Computed values

Calculations on a surface W atom (bonded to 10 W, and to F of the adsorbate; 0.1 Å above the adsorbate-free surface's top heavy atom) beside intact adsorbed HF on bare W(110) (coverage 0.88 per nm²) with PBEsol ΔSCF on r²SCAN+rVV10 geometries (remark: its lab check passed, but had no case like this; at best metastable, as a reacted form is lower) yield a W 4f7/2 binding energy (referenced to the Fermi level, calibrated to one measured line) of 31.34 eV and a W 4f7/2 chemical shift referenced to the substrate's own W 4f7/2 line of -0.05 eV.

With r²SCAN ΔSCF, we obtain for a W atom (bonded to 12 W at 2.61 to 3.30 Å; 3.4 Å from the defect's centre; 1.5 Å into the electrode from the electrode's outer plane that the polarization points towards) at Al on W's site (0.6 Å outside the electrode's outer plane that the polarization points towards) in a stack of orthorhombic Hf0.5Zr0.5O2 capacitor with W(001) electrodes and 6.0 excess oxygen atoms per nm² (remark: atoms' shifts narrowly missed their lab check; one small model of the interface; the stack has a lower, rebuilt form) a W 4f7/2 BE (vs. EF, calibrated to one measured line) of 30.92 eV and a W 4f XPS peak shift on the binding-energy scale, measured from the mean position inside the defect-free electrode of -0.06 eV.